First-principles data

Q: What does r²SCAN on r²SCAN+rVV10 geometries give for a C atom (bonded to 3 H and Ga; one of 2 alike) of intact adsorbed GaMe2(OiPr) on α-cristobalite SiO2(101) with 4.9 single silanols per nm² (coverage 0.61 per nm²)?
A: The ground-state partial charge on C from Bader analysis is -0.33 e, the Bader atomic charge q(C) in the core-hole final state, hole charge counted is -1.23 e, the core-hole-induced increase in the adsorbate's Bader electron count (overestimates CT) is 0.07 and the initial-state C 1s CLS range over like atoms (max − min) is 0.17 eV.

Q: What does r²SCAN on r²SCAN+rVV10 geometries give for a C atom (in a molecule with no bond to the surface; bonded to 3 H and Pt; one of 3 alike) of intact adsorbed Pt(MeCp)Me3 on amorphous Al2O3 with 7.2 OH per nm² (coverage 0.90 per nm²) (remark: one small patch, and a learned potential made the glass; the surface is metastable, as it has a lower form)?
A: The ground-state partial charge on C from Bader analysis is -0.06 e, the Bader atomic charge q(C) in the core-hole final state, hole charge counted is -1.04 e, the core-hole-induced increase in the adsorbate's Bader electron count (overestimates CT) is 0.05 and the initial-state C 1s CLS range over like atoms (max − min) is 0.20 eV.